cesium neodymium tetraphosphate in P2₁ by r2SCAN -> C44 34.9 GPa, C55 26.0 GPa, C66 28.9 GPa, C15 2.6 GPa, C25 9.1 GPa, C35 -1.3 GPa
ordered Cd₀.₂₅Zn₀.₇₅Se in Amm2 by r²SCAN+rVV10 -> C11 101 GPa, C12 33.7 GPa, C13 52.6 GPa, C22 104 GPa, C23 54.5 GPa, C33 83.5 GPa
InAu₂CaBa in I4̄m2 by r2SCAN -> C11 63.9 GPa, C12 45.5 GPa, C13 37.1 GPa, C33 73.2 GPa, C44 14.9 GPa, C66 24.1 GPa
Ba3MgGa in Cmcm by r²SCAN+rVV10 -> C44 9.5 GPa, C55 10.1 GPa, C66 9.3 GPa
In₃ScY₂Se₆ in C2/m by r²SCAN+rVV10 -> C46 10.9 GPa
cubic perovskite barium ruthenium trioxide in Pm3̄m by r2SCAN -> C11 314 GPa, C12 101 GPa, C44 93.7 GPa
Al₃MgLa₂ in P6₃/mmc by r2SCAN -> C11 123 GPa, C12 28.8 GPa, C13 31.4 GPa, C33 131 GPa, C44 47.0 GPa
Ga₇Ag₂La₃ in R3̄m by r2SCAN -> C11 132 GPa, C12 45.3 GPa, C13 53.9 GPa, C33 135 GPa, C44 45.6 GPa, C14 -6.8 GPa
ZrHf₂N₄ in Cmcm by r2SCAN -> C44 166 GPa, C55 73.0 GPa, C66 144 GPa
AlLa₂N₃ in C2/c by r2SCAN -> C46 -3.0 GPa
Cs₂(C₆HO₄Cl₂)₂(C₆H₂O₄Cl₂)·6H₂O in P1̄ by r²SCAN+rVV10 -> C44 6.5 GPa, C55 8.3 GPa, C66 14.7 GPa, C14 0.0 GPa, C15 9.1 GPa, C16 -1.3 GPa
La₆SbAs₂S₃ in C2/m by r²SCAN+rVV10 -> C44 75.6 GPa, C55 34.0 GPa, C66 31.1 GPa, C15 21.2 GPa, C25 -10.5 GPa, C35 -7.5 GPa
MnCuSb₂Se₅ in Cmc2₁ by r²SCAN+rVV10 -> C44 15.2 GPa, C55 20.7 GPa, C66 15.8 GPa
scandium oxyiodide in C2/m by r²SCAN+rVV10 -> C44 57.7 GPa, C55 9.3 GPa, C66 4.4 GPa, C15 0.8 GPa, C25 -1.4 GPa, C35 -7.8 GPa
C₂H₃KS₃ in P2₁/c by r²SCAN+rVV10 -> C44 6.3 GPa, C55 4.6 GPa, C66 5.4 GPa, C15 1.8 GPa, C25 0.3 GPa, C35 -1.9 GPa
LaScAgGa in F-43m by r2SCAN -> C11 96.4 GPa, C12 53.5 GPa, C44 21.4 GPa
HfIrGe in Pnma by r2SCAN -> C44 98.2 GPa, C55 110 GPa, C66 102 GPa
Rh₃LaAs in I4mm by r2SCAN -> C11 209 GPa, C12 116 GPa, C13 130 GPa, C33 221 GPa, C44 43.6 GPa, C66 64.2 GPa
MgPd2Ga5 in Immm by r2SCAN (remark: elastically unstable) -> C11 77.9 GPa, C12 67.5 GPa, C13 84.8 GPa, C22 158 GPa, C23 71.7 GPa, C33 154 GPa
Cu₂Zr₃Si₄ in C2/m by r2SCAN -> C46 8.8 GPa
ZnGdCsSe₃ in Cmcm by r²SCAN+rVV10 -> C11 68.5 GPa, C12 16.3 GPa, C13 11.3 GPa, C22 36.8 GPa, C23 11.6 GPa, C33 84.2 GPa
Pd₆ZrSc in P4/mmm by r2SCAN -> C11 255 GPa, C12 136 GPa, C13 131 GPa, C33 253 GPa, C44 99.5 GPa, C66 101 GPa
Ag₃Mg₄Ge in R3̄m by r2SCAN -> C11 113 GPa, C12 53.1 GPa, C13 38.3 GPa, C33 117 GPa, C44 22.7 GPa, C14 -16.6 GPa
delafossite CuSmO₂ by r2SCAN -> C11 182 GPa, C12 70.3 GPa, C13 91.8 GPa, C33 255 GPa, C44 11.7 GPa, C14 -2.1 GPa